crystal	space group	theory	remark	result
Na5H4F	C2/m	WC	-	effective mass of electrons 0.54 m_0
Cu4Ag4Al	Cm	SG4	doubtful: it includes the strain energy of another functional's geometry	ΔEf 0.0 eV per atom